First-principles data

| Crystal | Space group | System | Method | d<sub>min</sub>(N–N) [Å] | d<sub>min</sub>(N–Co) [Å] | d<sub>min</sub>(Co–Co) [Å] |
|---|---|---|---|---|---|---|
| Co | P6<sub>3</sub>/mmc | random distribution of interstitial nitrogen, defect-to-lattice-site ratio 12.0:100, initial spin moments aligned parallel | GGA-PBEsol | 2.53 | 1.77 | 2.32 |